DFT results

polar orthorhombic HfO2 (space group 29) with cation-site Be at 3.12% and compensating O vacancies on 1.56% of the O sublattice, ε = 0% (biaxial), (111) film, Hf31BeO63 SQS supercell, uniform P reversal, oxygen moving across the cation planes via a Pbcm structure
functional: r²SCAN+rVV10
remark: this method missed its lab check; real films switch at far lower fields
intrinsic coercive field from the path's steepest slope (forward): 25.8 MV/cm
intrinsic coercive field from the path's steepest slope (backward): 18.1 MV/cm

wurtzite-structure AlN with 6.25% cation-site occupancy by zirconium and 2.08% charge-compensating metal-site vacancies, ε = 0% (biaxial), (0001) film, Al44Zr3N48 SQS supercell, collective wurtzite-to-wurtzite inversion via the layered-hexagonal geometry
functional: LDA
remark: the same calculation in r2SCAN+rVV10 missed its lab check; real films switch at far lower fields
intrinsic coercive field from the path's steepest slope (forward): 28.8 MV/cm
intrinsic coercive field from the path's steepest slope (backward): 28.9 MV/cm

polar orthorhombic (Pca21) ZrO2 with Y on 6.25% of the cation sites and Cl on 3.12% of the anion sites, stress-free, one quasi-random Zr30Y2O62Cl2 cell, uniform polarization reversal with oxygen crossing the cation planes, through Pbcm
functional: r²SCAN
remark: the same calculation in r2SCAN+rVV10 missed its lab check; real films switch at far lower fields
intrinsic coercive field from the path's steepest slope (forward): 12.8 MV/cm
intrinsic coercive field from the path's steepest slope (backward): 12.5 MV/cm

wurtzite GaN co-doped with Mg (16.7% of cation sites) and Ti (16.7% of cation sites), ε = 0% (biaxial), (0001) film, Ga32Mg8Ti8N48 SQS supercell, collective wurtzite-to-wurtzite inversion via the layered-hexagonal geometry
functional: LDA
remark: the same calculation in r2SCAN+rVV10 missed its lab check; real films switch at far lower fields
intrinsic coercive field from the path's steepest slope (forward): 28.0 MV/cm
intrinsic coercive field from the path's steepest slope (backward): 28.1 MV/cm

polar Pca2₁ Hf0.5Zr0.5O2 with cation-site Sc and anion-site Cl fractions of 6.25% and 3.12% respectively, zero stress, one Hf15Zr15Sc2O62Cl2 SQS supercell, coherent switching, oxygen moving across the cation planes, Pbcm pathway
functional: r²SCAN+rVV10
remark: this method missed its lab check; real films switch at far lower fields
intrinsic coercive field from the path's steepest slope (forward): 13.9 MV/cm
intrinsic coercive field from the path's steepest slope (backward): 13.5 MV/cm

Hf0.5Zr0.5O2 (orthorhombic, Pca21, polar) with 1.56% of the anions replaced by Se, all stresses relaxed to zero, one SQS model Hf16Zr16O63Se, homogeneous (not domain-wall) switching with polar and spacer layers swapped
functional: PBEsol
remark: the same calculation in r2SCAN+rVV10 missed its lab check; another path to the same state is lower; real films switch at far lower fields
intrinsic coercive field from the path's steepest slope (forward): 15.3 MV/cm
intrinsic coercive field from the path's steepest slope (backward): 10.2 MV/cm

wurtzite Al0.67Sc0.33N co-doped with Ti on 8.33% of cation sites and C on 8.33% of anion sites, zero external stress, single Al28Sc16Ti4C4N44 SQS cell, concerted ferroelectric switching via layered hexagonal geometry
functional: LDA
remark: the same calculation in r2SCAN+rVV10 missed its lab check; real films switch at far lower fields
intrinsic coercive field from the path's steepest slope (forward): 5.5 MV/cm
intrinsic coercive field from the path's steepest slope (backward): 1.9 MV/cm

Hf0.5Zr0.5O2 (polar orthorhombic, No. 29) doped with Mg and Ta on 3.12% and 6.25% of the cation sites respectively, zero stress, single Zr15Hf14Ta2MgO64 SQS, homogeneous polarization switching via the tetragonal phase
functional: r²SCAN+rVV10
remark: this method missed its lab check; real films switch at far lower fields
intrinsic coercive field from the path's steepest slope (forward): 12.7 MV/cm
intrinsic coercive field from the path's steepest slope (backward): 13.9 MV/cm

polar orthorhombic (Pca21) HfO2 with Lu on 6.25% of the cation sites and compensating vacancies on 1.56% of the O sites, (111) film at +2% biaxial strain, one quasi-random Hf30Lu2O63 cell, uniform polarization reversal through the tetragonal structure
functional: r²SCAN
remark: the same calculation in r2SCAN+rVV10 missed its lab check; real films switch at far lower fields
intrinsic coercive field from the path's steepest slope (forward): 9.6 MV/cm
intrinsic coercive field from the path's steepest slope (backward): 10.5 MV/cm

AlN in the wurtzite structure with 25% Mg and 25% Zr cation substitution and with doped and dopant-free cation planes alternating along c, Al24Mg12Zr12N48 cell relaxed to zero stress, spatially uniform P reversal passing through the layered hexagonal configuration
functional: r²SCAN
remark: the same calculation in r2SCAN+rVV10 missed its lab check; real films switch at far lower fields
intrinsic coercive field from the path's steepest slope (forward): 12.1 MV/cm
intrinsic coercive field from the path's steepest slope (backward): 12.2 MV/cm

polar orthorhombic Hf0.5Zr0.5O2 (space group 29) with cation-site Sc at 12.5% and compensating O vacancies on 3.12% of the O sublattice, -2% biaxially strained (001) film, disorder represented by a single Hf14Zr14Sc4O62 SQS, concerted polarization flip, polar and spacer layers exchanging roles
functional: PBEsol
remark: the same calculation in r2SCAN+rVV10 missed its lab check; the polar phase is strongly distorted; real films switch at far lower fields
intrinsic coercive field from the path's steepest slope (forward): 9.4 MV/cm
intrinsic coercive field from the path's steepest slope (backward): 3.7 MV/cm

cadmium-doped wurtzite ZnS (33.3% of cation sites), zero external stress, single Zn32Cd16S48 SQS cell, concerted ferroelectric switching via layered hexagonal geometry
functional: r²SCAN+rVV10
remark: this method missed its lab check; real films switch at far lower fields
intrinsic coercive field from the path's steepest slope (forward): 32.7 MV/cm
intrinsic coercive field from the path's steepest slope (backward): 32.9 MV/cm

polar orthorhombic Hf0.5Zr0.5O2 (space group 29) with cation-site Sr at 3.12% and compensating O vacancies on 1.56% of the O sublattice, 0% biaxially strained (111) film, disorder represented by a single Zr16Hf15SrO63 SQS, concerted polarization flip, polar and spacer layers exchanging roles
functional: LDA
remark: the same calculation in r2SCAN+rVV10 missed its lab check; real films switch at far lower fields
intrinsic coercive field from the path's steepest slope (forward): 10.5 MV/cm
intrinsic coercive field from the path's steepest slope (backward): 9.5 MV/cm

polar orthorhombic ZrO2 (space group 29) with cation-site Lu at 6.25% and compensating O vacancies on 1.56% of the O sublattice, (111) thin film, in-plane biaxial strain +2%, one Zr30Lu2O63 quasirandom supercell, homogeneous ferroelectric switching with the path passing through the tetragonal polymorph
functional: LDA
remark: the same calculation in r2SCAN+rVV10 missed its lab check; the tetragonal structure is distorted; real films switch at far lower fields
intrinsic coercive field from the path's steepest slope (forward): 6.1 MV/cm
intrinsic coercive field from the path's steepest slope (backward): 5.8 MV/cm

Sn-substituted Pca2₁ ZrO2, 6.25% of cation sites, ε = -2% (biaxial), (001) film, Zr30Sn2O64 SQS supercell, uniform P reversal, oxygen moving across the cation planes via a Pbcm structure
functional: r²SCAN+rVV10
remark: this method missed its lab check; real films switch at far lower fields
intrinsic coercive field from the path's steepest slope (forward): 13.1 MV/cm
intrinsic coercive field from the path's steepest slope (backward): 13.1 MV/cm

polar o-phase (Pca21) ZrO2 containing uncompensated O vacancies at a site concentration of 1.56%, Zr32O63 supercell of a (001) film at -2% biaxial strain, uniform switching path through Pbcm with oxygen crossing the cation planes
functional: PBEsol
remark: the same calculation in r2SCAN+rVV10 missed its lab check; real films switch at far lower fields
intrinsic coercive field from the path's steepest slope (forward): 16.6 MV/cm
intrinsic coercive field from the path's steepest slope (backward): 16.6 MV/cm

ZrO2 in the polar orthorhombic Pca2_1 structure with La replacing 3.12% and Sc replacing 3.12% of the cations, charge-balanced by vacancies on 1.56% of the O sites, zero stress, single Zr30LaScO63 SQS, homogeneous polarization switching via the tetragonal phase
functional: r²SCAN
remark: the same calculation in r2SCAN+rVV10 missed its lab check; real films switch at far lower fields
intrinsic coercive field from the path's steepest slope (forward): 8.5 MV/cm
intrinsic coercive field from the path's steepest slope (backward): 4.6 MV/cm

polar orthorhombic (Pca21) Hf0.25Zr0.75O2 with Y on 6.25% of the cation sites and compensating vacancies on 1.56% of the O sites, stress-free, one quasi-random Zr23Hf7Y2O63 cell, uniform polarization reversal with the polar and spacer layers swapping roles
functional: LDA
remark: the same calculation in r2SCAN+rVV10 missed its lab check; real films switch at far lower fields
intrinsic coercive field from the path's steepest slope (forward): 7.7 MV/cm
intrinsic coercive field from the path's steepest slope (backward): 6.5 MV/cm

Pca2₁ Hf0.5Zr0.5O2:N (3.12% anion-site substitution, 1.56% of O sites vacant for charge compensation), -2% biaxially strained (111) film, disorder represented by a single Hf16Zr16O61N2 SQS, concerted polarization flip, polar and spacer layers exchanging roles
functional: r²SCAN
remark: the same calculation in r2SCAN+rVV10 missed its lab check; real films switch at far lower fields
intrinsic coercive field from the path's steepest slope (forward): 8.7 MV/cm
intrinsic coercive field from the path's steepest slope (backward): 5.7 MV/cm

wurtzite AlN co-doped with Zn (16.7% of cation sites) and Ti (16.7% of cation sites), ε = -1% (biaxial), (0001) film, Al32Zn8Ti8N48 SQS supercell, collective wurtzite-to-wurtzite inversion via the layered-hexagonal geometry
functional: LDA
remark: the same calculation in r2SCAN+rVV10 missed its lab check; real films switch at far lower fields
intrinsic coercive field from the path's steepest slope (forward): 31.2 MV/cm
intrinsic coercive field from the path's steepest slope (backward): 30.3 MV/cm

wurtzite Al0.75Sc0.25N with Zn on 8.33% of the cation sites and Ti on 8.33% of the cation sites, stress-free, one quasi-random Al28Sc12Ti4Zn4N48 cell, uniform polarization reversal through the layered hexagonal structure
functional: r²SCAN+rVV10
remark: this method missed its lab check; real films switch at far lower fields
intrinsic coercive field from the path's steepest slope (forward): 11.8 MV/cm
intrinsic coercive field from the path's steepest slope (backward): 10.9 MV/cm

polar orthorhombic HfO2 (space group 29) with cation-site Ca at 6.25% and compensating O vacancies on 3.12% of the O sublattice, (001) thin film, in-plane biaxial strain 0%, one Hf30Ca2O62 quasirandom supercell, homogeneous ferroelectric switching with the path passing through the tetragonal polymorph
functional: LDA
remark: the same calculation in r2SCAN+rVV10 missed its lab check; the tetragonal structure is distorted; real films switch at far lower fields
intrinsic coercive field from the path's steepest slope (forward): 15.8 MV/cm
intrinsic coercive field from the path's steepest slope (backward): 11.1 MV/cm

polar orthorhombic (Pca21) HfO2 with Gd on 6.25% of the cation sites and compensating vacancies on 1.56% of the O sites, (001) film at -3% biaxial strain, one quasi-random Hf30Gd2O63 cell, uniform polarization reversal through the tetragonal structure
functional: LDA
remark: the same calculation in r2SCAN+rVV10 missed its lab check; real films switch at far lower fields
intrinsic coercive field from the path's steepest slope (forward): 13.6 MV/cm
intrinsic coercive field from the path's steepest slope (backward): 9.9 MV/cm

ZrO2 (polar orthorhombic, No. 29) doped with Sc and W on 12.5% and 6.25% of the cation sites respectively, zero stress, single Zr26Sc4W2O64 SQS, homogeneous polarization switching via the tetragonal phase
functional: r²SCAN+rVV10
remark: this method missed its lab check; real films switch at far lower fields
intrinsic coercive field from the path's steepest slope (forward): 8.2 MV/cm
intrinsic coercive field from the path's steepest slope (backward): 6.8 MV/cm

polar Pca2₁ HfO2 with cation-site La and anion-site H fractions of 6.25% and 3.12% respectively, zero stress, one Hf30La2O62H2 SQS supercell, coherent switching, oxygen moving across the cation planes, Pbcm pathway
functional: r²SCAN
remark: the same calculation in r2SCAN+rVV10 missed its lab check; real films switch at far lower fields
intrinsic coercive field from the path's steepest slope (forward): 18.2 MV/cm
intrinsic coercive field from the path's steepest slope (backward): 18.2 MV/cm

polar orthorhombic Hf0.75Zr0.25O2 (space group 29) with cation-site Ca at 3.12% and compensating O vacancies on 1.56% of the O sublattice, zero stress, one Hf23Zr8CaO63 SQS supercell, coherent switching, oxygen moving across the cation planes, Pbcm pathway
functional: r²SCAN
remark: the same calculation in r2SCAN+rVV10 missed its lab check; real films switch at far lower fields
intrinsic coercive field from the path's steepest slope (forward): 18.3 MV/cm
intrinsic coercive field from the path's steepest slope (backward): 18.4 MV/cm

wurtzite GaN with Lu on 33.3% of the cation sites, (0001) film at 0% biaxial strain, one quasi-random Ga32Lu16N48 cell, uniform polarization reversal through the layered hexagonal structure
functional: LDA
remark: the same calculation in r2SCAN+rVV10 missed its lab check; real films switch at far lower fields
intrinsic coercive field from the path's steepest slope (forward): 27.8 MV/cm
intrinsic coercive field from the path's steepest slope (backward): 27.9 MV/cm

ZrO2 (polar orthorhombic, No. 29) doped with Mg and Ta on 6.25% and 12.5% of the cation sites respectively, zero stress, single Zr26Ta4Mg2O64 SQS, homogeneous polarization switching via the tetragonal phase
functional: r²SCAN
remark: the same calculation in r2SCAN+rVV10 missed its lab check; real films switch at far lower fields
intrinsic coercive field from the path's steepest slope (forward): 7.6 MV/cm
intrinsic coercive field from the path's steepest slope (backward): 10.1 MV/cm

wurtzite ZnO with Li on 16.7% of the cation sites and Ga on 16.7% of the cation sites, stress-free, one quasi-random Zn32Li8Ga8O48 cell, uniform polarization reversal through the layered hexagonal structure
functional: LDA
remark: the same calculation in r2SCAN+rVV10 missed its lab check; real films switch at far lower fields
intrinsic coercive field from the path's steepest slope (forward): 14.0 MV/cm
intrinsic coercive field from the path's steepest slope (backward): 14.4 MV/cm

wurtzite AlN co-doped with Zn (16.7% of cation sites) and Si (16.7% of cation sites), ε = +1% (biaxial), (0001) film, Al32Zn8Si8N48 SQS supercell, collective wurtzite-to-wurtzite inversion via the layered-hexagonal geometry
functional: r²SCAN+rVV10
remark: this method missed its lab check; real films switch at far lower fields
intrinsic coercive field from the path's steepest slope (forward): 38.4 MV/cm
intrinsic coercive field from the path's steepest slope (backward): 38.4 MV/cm

Ti-substituted Pca2₁ Hf0.25Zr0.75O2, 3.12% of cation sites, all stresses relaxed to zero, one SQS model Zr24Hf7TiO64, homogeneous (not domain-wall) switching with polar and spacer layers swapped
functional: r²SCAN+rVV10
remark: this method missed its lab check; another path to the same state is lower; real films switch at far lower fields
intrinsic coercive field from the path's steepest slope (forward): 15.5 MV/cm
intrinsic coercive field from the path's steepest slope (backward): 15.5 MV/cm

wurtzite AlN with B on 8.33% of the cation sites and Gd on 8.33% of the cation sites, stress-free, one quasi-random Al40B4Gd4N48 cell, uniform polarization reversal through the layered hexagonal structure
functional: r²SCAN+rVV10
remark: this method missed its lab check; real films switch at far lower fields
intrinsic coercive field from the path's steepest slope (forward): 31.1 MV/cm
intrinsic coercive field from the path's steepest slope (backward): 33.6 MV/cm